Calculations on monoclinic SnPTe3 [P21/c] with PBE yield a mean distance between the Te site and its first-shell neighbors of 2.491 Å.
Calculations on tetragonal SrBaRu2O6 [I-42m] with LDA yield a density of electronic states g(E) within roughly 0.2 eV on either side of the Fermi level of 0.644 states/eV per atom, a spin polarisation in the vicinity of the Fermi level of -8.12 % and a highest spin magnetic moment among all atomic sites of 1.010 μB.
Calculations on MgO [Fm-3m] (+1.6% biaxial strain in the (001) plane) with PBEsol yield a CBM effective mass of 0.34 m₀.
With PBE0@PBE, we obtain for monoclinic SnWO5 [Pm] ((001)-plane biaxial strain: +0.5%) a theoretical minimum direct energy gap of 3.329 eV.